{"formula": "C6H8B2O4", "sg": "P-1, triclinic", "xc": "HSE06+D3", "remark": "doubtful", "hole mass (harmonic mean over directions) [m_e]": 1.587}
{"formula": "ordered Sc0.4In0.2Ga0.4N", "sg": "P-1, triclinic", "case": "P-1 site ordering, fraction of unlike pairs = 56%", "xc": "r²SCAN", "hole mass (harmonic mean over directions) [m_e]": 0.843}
{"formula": "C4H4FN3O", "sg": "P21/c, monoclinic", "case": "at a pressure of 4 GPa", "xc": "SCAN", "remark": "doubtful", "hole mass (harmonic mean over directions) [m_e]": 4.565}
{"formula": "MgYNO", "sg": "Pca21", "xc": "PBEsol", "remark": "doubtful", "hole mass (harmonic mean over directions) [m_e]": 0.422}
{"formula": "La3NbO7", "sg": "Pnma, orthorhombic", "case": "(100)-plane biaxial strain: +2.4%", "xc": "PBEsol", "hole mass (harmonic mean over directions) [m_e]": 2.872, "energy relative to the unstrained cell [meV/atom]": 10.40, "mean in-plane stress, positive in tension [GPa]": 4.635}
{"formula": "Bi2Si3O9", "sg": "P63/m", "case": "-2.4% uniaxial strain along [1-100]", "xc": "PBEsol", "hole mass (harmonic mean over directions) [m_e]": 1.907, "energy relative to the unstrained cell [meV/atom]": 3.265, "uniaxial stress, positive in tension [GPa]": -2.938}
{"formula": "ordered PbTe0.5S0.25Se0.25", "sg": "Cm, monoclinic", "xc": "r²SCAN", "remark": "doubtful: it relaxed to a cell whose proportions differ from the given one's by over 8%", "hole mass (harmonic mean over directions) [m_e]": 0.290}
{"formula": "ordered Zn0.4Cd0.6Se0.1S0.1Te0.8", "sg": "P1, triclinic", "case": "(001)-plane biaxial strain: -1%", "xc": "PBEsol", "hole mass (harmonic mean over directions) [m_e]": 0.160, "energy relative to the unstrained cell [meV/atom]": 1.353, "mean in-plane stress, positive in tension [GPa]": -0.643}
{"formula": "ScBiS3", "sg": "R3c, rhombohedral", "xc": "LDA", "hole mass (harmonic mean over directions) [m_e]": 0.959}
{"formula": "wurtzite CdSe", "xc": "PBEsol", "hole mass (harmonic mean over directions) [m_e]": 0.175, "observed": "hole mass 0.6 m_e"}
{"formula": "Pb2Cd6S7Se", "sg": "P3m1", "xc": "PBEsol", "hole mass (harmonic mean over directions) [m_e]": 0.401, "median energy of the optical transitions [eV]": 4.690}
{"formula": "SrInCuS2Se", "sg": "Cmcm, orthorhombic", "xc": "AK13", "hole mass (harmonic mean over directions) [m_e]": 1.603}
{"formula": "Ag3P11", "sg": "Cm, monoclinic", "case": "at a pressure of 1.5 GPa", "xc": "r²SCAN", "hole mass (harmonic mean over directions) [m_e]": 0.341}
{"formula": "Cs2CuBrCl6", "sg": "I4/mmm, tetragonal", "xc": "PBEsol", "remark": "doubtful: two programs disagree under PBEsol", "hole mass (harmonic mean over directions) [m_e]": 0.628}
{"formula": "KAuCl4", "sg": "P21/c", "xc": "r²SCAN", "remark": "doubtful", "hole mass (harmonic mean over directions) [m_e]": 3.085}
{"formula": "Mg2AgH5", "sg": "Cmcm", "xc": "r²SCAN", "hole mass (harmonic mean over directions) [m_e]": 0.521}